Computed values

Co in P6_3/mmc, unsupported (0001) film with a thickness of 0.79 nm, made, 4 atomic layers, with 9.6 H atoms/nm² adsorbed in an ordered layer on the top face, 300 K, current along [1-100]
functional: PBEsol
remark: not checked against measurements; for the clean film: a lower magnetic state may have been missed
ballistic conductance relative to the clean film along the same crystal direction: 0.989

gaseous MnI(CO)4, name: tetracarbonyliodomanganese
functional: G0W0@ωB97X-D3(BJ)//ωB97X-D3(BJ)
remark: not checked against measurements
vertical ionization energy from occupied level 1 (counted from the HOMO, degenerate levels as one): 8.6 eV
vertical ionization energy from occupied level 2 (counted from the HOMO, degenerate levels as one): 9.1 eV
vertical ionization energy from occupied level 3 (counted from the HOMO, degenerate levels as one): 9.1 eV
vertical ionization energy from occupied level 4 (counted from the HOMO, degenerate levels as one): 9.5 eV
vertical ionization energy from occupied level 5 (counted from the HOMO, degenerate levels as one): 9.9 eV
vertical ionization energy from occupied level 6 (counted from the HOMO, degenerate levels as one): 10.4 eV

the aqueous cleavage of the Si-O bond of Si(OH)-O at a corner of the cage Si4O6, whose other corners bear H (a cluster model of SiO2) by HF, 3 further explicit waters, etchant at 1 mol/L, associative path
functional: ωB97M-V/SMD//B3LYP-D4
remark: this method missed its lab check
electronic energy of the reactant complex relative to the isolated reactants: -35.9 kJ/mol

aqueous [Co(C2H7O7P2)(H2O)4]²⁺, octahedral, singlet, ligand bound by 2 phosphoryl O, protonated at alcohol O and phosphoryl O ×3; ligand, in any protonation state: 1-hydroxyethane-1,1-diphosphonate
functional: B3LYP-D4/C-PCM with no outer waters
oxygen–hydrogen bond length for the most positive hydrogen: 0.976 Å
zero point energy E_ZP: 592.4 kJ/mol
CN(Co): 6

the reaction Al(acac)* → Al* + acac* on Al/Ru-terminated RuAl(110), acac: acetylacetonate
functional: RPBE//rev-vdW-DF2
remark: a much lower path may exist; DFT didn't follow the whole path
activation barrier relative to the adsorbed reactant: 2.36 eV

bare Mo(110), surface Mo atom (bonded to H and 10 Mo, and to Si of the adsorbate; level with the adsorbate-free surface's top heavy atom; one of 2 alike) beside intact adsorbed SiH2(NMe2)2, coverage 0.89 per nm²
functional: RPBE ΔSCF on r2SCAN+rVV10 geometries
remark: its lab check passed, but had no case like this
Mo 3d5/2 core-level binding energy (CLBE, Fermi-level reference, aligned to one measured peak): 227.62 eV
Mo 3d5/2 relative binding energy (substrate line set to zero): -0.27 eV

(0001)-oriented AlN with three-quarters of a monolayer of fluorine atoms, referenced to the topmost aluminum layer, surface Al atom (bonded to 3 N, and to C of the adsorbate; 1.8 Å below the adsorbate-free surface's top heavy atom) beside reacted InMe3 (split into C2H6In (on Al and F) and CH3 (on Al)), coverage 1.00 per nm²
functional: HSE06 ΔSCF on r2SCAN+rVV10 geometries
remark: its lab check passed, but had no case like this; the slab has an unscreened polarization field; the slab's own field lowers the top's lines by roughly 0.55 eV against the substrate's; other products may be lower
Al 2p3/2 relative binding energy (substrate line set to zero): 0.40 eV

amorphous phase of In-Ga-Zn-O with 1:3:2 cation stoichiometry, Zn atom (neighbours O at 1.97, 2.02 and 2.12 Å; H at 1.61 Å; nearest metal Ga at 2.86 Å; 1.61 Å from the defect) at an O vacancy holding two H (charge 0; as two H on metals; the missing O was bonded to 1 Ga and 3 Zn; nearest metals Zn at 1.7 Å, Zn at 2.0 Å, Ga at 2.3 Å, Zn at 2.9 Å and Ga at 3.2 Å)
functional: r²SCAN
remark: not checked against measurements; a learned potential made the glass; with the core hole its sign may differ
Zn 1s binding energy shift in the initial-state approximation, relative to the Zn mean in the pristine film: 1.09 eV
ΔE_B(Zn 1s, initial state) with respect to the same site in the defect-free cell: 0.43 eV

NbB2 in P6/mmm, W dopant on a Nb site
functional: r²SCAN
Bader charge on W: 1.08 e
μ(W): 0 μ_B
relaxation volume: -1.7 Å³
nearest W–B separation: 2.43 Å
nearest W–Nb separation: 3.10 Å

a-Si3N4 with NH2 and NH surface densities of 4.3 and 4.3 nm⁻², band of the Si-N stretch of NH2 bonded to Si (mixed with the motion of the slab's own bonds; 6 modes per cell), 1.2 nm² cell
functional: PBEsol
remark: such values missed their lab check in r2SCAN+rVV10; one small patch, and a learned potential made the glass
intensity-weighted centroid of the harmonic frequencies: 790 cm⁻¹

ferroelectric orthorhombic HfO2, C dopant on an O site adjacent to a F dopant on an O site, charge +2, spin 1/2, on the O site with 3 Hf at a mean 2.10 Å and the O site with 3 Hf at a mean 2.10 Å, about C1 symmetry, nucleus: Hf with 6 O at 2.04 to 2.26 Å and 1 C at 2.47 Å, 2.47 Å from the atom with the most spin
functional: PBEsol on HSE06 geometries
remark: the electron may be partly the host's own
spin density integrated over the atom's Voronoi cell: 0.068 electrons

bare GaN(11-20), reaction B(C2H5)3(g) → B(C2H5)2* + C2H5* (dissociative adsorption; B(C2H5)2 goes to the N atom and C2H5 to the Ga atom) at two bonded surface atoms (bare Ga and bare N), 1.14 nm² cell
functional: HSE06-D3(BJ)//r2SCAN+rVV10
remark: its k-points omit Γ, so the gap may be too wide
theoretical energy gap of the unreacted thin slab including surface states: 3.94 eV
slab HOMO energy vs. vacuum before reaction: -6.65 eV
slab ε_LUMO referenced to the vacuum level (before reaction): -2.70 eV
theoretical energy gap of the thin slab including surface states at the reaction's saddle point: 3.79 eV
theoretical thin-slab band gap including surface states with the products adsorbed: 3.62 eV